r2SCAN on HSE06 geometries run on monoclinic HfO2 in No. 14, niobium substitutional on hafnium paired with a carbon substitutional on oxygen, charge 0, spin 1/2, on the O site with 4 Hf at a mean 2.20 Å, about C1 symmetry, nucleus: O with 3 Hf at 2.04 to 2.15 Å, 2.9 Å from the atom with the most spin (remark: this charge is never the stable one; in a test radical the isotropic part was over 25% off the all-electron value) finished: ¹⁷O isotropic hyperfine coupling constant = -9.55 MHz, anisotropic ¹⁷O hyperfine coupling constant b (A∥ = a + 2b) = -4.32 MHz
HSE06 run on alpha-Al2O3 in R-3c, Cl on O's site next to La on Al's site, charge 0, spin 1/2, about C1 symmetry, nucleus: O with 4 Al at 1.80 to 1.99 Å, 3.34 Å from the atom with the most spin (remark: this charge is never the stable one) finished: ¹⁷O isotropic hyperfine coupling constant = -177 MHz, anisotropic ¹⁷O hyperfine coupling constant b (A∥ = a + 2b) = -8.68 MHz, ¹⁷O quadrupole coupling constant = 3.41 MHz, quadrupole asymmetry parameter = 0.17, integrated spin magnetization in the atom's Voronoi volume = 0.101 electrons, site-projected net spin of s character (PAW sphere) = 0.018 electrons